Calculated properties

A neutral Ga-site vacancy (V_{Ga}) (site 1 of 2) in orthorhombic ordered In0.5Ga0.5N [Amm2, no. 38] (32-atom cell, from the pure elements) was studied in GGA-PBEsol, where its defect formation energy equals 7.2 eV. Within GGA-PBEsol, the neutral Si self-interstitial (Si_{i}) in monoclinic Si5C [P2/m, no. 10] (24-atom cell, Si-rich) is found to have a defect formation energy of 1.4 eV. Within HSE06, a neutral Sn-site vacancy (V_{Sn}) (site 5 of 5) in triclinic ordered Sn0.3125Ge0.125Si0.5625 [P1, no. 1] (32-atom cell, from the pure elements) (remark: doubtful: it includes the strain energy of another functional's geometry) is found to have a defect formation energy of 1.4 eV. A neutral In-on-P antisite in In5P2AsSb2 [Cm] (30-atom cell, from the pure elements) was studied in PET-OMAD-S (machine-learned potential), where its defect formation energy equals 1.9 eV. Neutral antisite Sb on the Rh sublattice (Sb_{Rh}) (11-fold site) in hexagonal SrRh6SbAs3 [P-6m2, no. 187] (33-atom cell, from the pure elements) was studied in mBEEF (remark: doubtful: it includes the strain energy of another functional's geometry), where its defect formation energy equals 2.6 eV. A neutral vanadium-site vacancy (v_{V}) in tetragonal VPd9Zn2 [P4/mmm, no. 123] (48-atom cell, from the pure elements) was studied in r²SCAN, where its defect formation energy equals 2.4 eV. A neutral Ni-site vacancy (V_{Ni}) (5-fold site) in tetragonal Ca2Ni3AlSi4 [P-4m2, no. 115] (30-atom cell, from the pure elements) was studied in GGA-PBEsol, where its defect formation energy equals 1.9 eV. Neutral antisite Nb on the Ta sublattice (Nb_{Ta}) (site 2 of 4) in orthorhombic Ta4NbWP6 [Imm2, no. 44] (36-atom cell, from the pure elements) was studied in r2SCAN+D3(BJ), where its defect formation energy equals -0.2 eV.